First-principles data

rMS-RPBEl predicts that intermetallic Zn3In (P63/mmc) has a computed bandgap energy of 0.0 eV. MS0 gives Al2GaBP4 (Pmm2) a cell volume per atom of 18 Å3/atom. DFT-HSE06 gives ordered TiS0.25Se1.75 (P3m1) a computed bandgap energy of 0.0 eV. DFT-r2SCAN predicts that Ti5Pd (Cmmm) (+2% uniaxial strain along [100]) has a N(E) within ~0.2 eV of EF of 1.309 states/eV per atom, a strain energy per atom of 2.234 meV per atom and a stress along the uniaxial loading direction (positive for tension) of 1.857 GPa. DFT-HSE06 gives CaGeF6 (R-3) a computed bandgap energy of 9.0 eV. PET-OMat-S+D3(BJ) (machine-learned potential) gives the beryllium zinc sulfide BeZnS2 (Pmn21) a lowest optical phonon frequency at Γ (imaginary shown as negative) of 83.27 1/cm. DFT (LDA) gives the yttrium vanadium bismuth oxide Y2VBiO8 (I-4m2) (remark: doubtful: it includes the strain energy of another functional's geometry) a formation energy from the elements of -2.6 eV atom⁻¹. CHGNet 0.3.0 (machine-learned potential) predicts that ordered In0.25Ga0.75P0.25As0.75 (R3m) (+2% uniaxial strain along [1-100]) has a cell volume per atom of 24 Å3/atom. DFT-r2SCAN predicts that Y4Pb7Ge (Cm) (remark: doubtful) has a N(E) within ~0.4 eV of EF of 0.517 states/eV per atom. BEEF-vdW predicts that Ga3BP4 (R3m) has a hole conductivity effective mass (directional harmonic mean) of 0.229 m_0, a VRH shear modulus G of 57.90 GPa, a Young's modulus (Voigt–Reuss–Hill average) of 142.1 GPa, a c11 of 159.9 GPa and a c12 of 50.21 GPa. DFT-PBEsol gives In4N2PSb (Cm) (remark: without LO-TO splitting) a highest Γ-point phonon frequency of 495 1/cm. GW (G0W0@r2SCAN) predicts that the strontium lithium antimonide SrLiSb (P-6m2) (on the lattice of SrLiBi) has a computed lowest direct band-gap energy E_dir of 1.787 eV. PET-OMat-S+D3(BJ) (machine-learned potential) predicts that the hafnium tin sulfide HfSnS4 (P3m1) (+4.5% uniaxial strain along [1-100], other dimensions held) (remark: without LO-TO splitting) has a highest Γ-point phonon frequency of 339 1/cm. DFT-r2SCAN predicts that intermetallic BaSrNiGa (R3m) (at 2 GPa) has a N(E) within ~0.2 eV of EF of 1.087 states/eV per atom and an average Fermi velocity of 2.661 10⁵ m/s. DFT-r2SCAN gives BiGaSO6 (P312) (remark: without LO-TO splitting) a highest Γ-point phonon frequency of 755 1/cm. DFT-PBEsol predicts that RuCu3Al4 (Cmmm) (remark: without LO-TO splitting) has a highest Γ-point phonon frequency of 387 1/cm.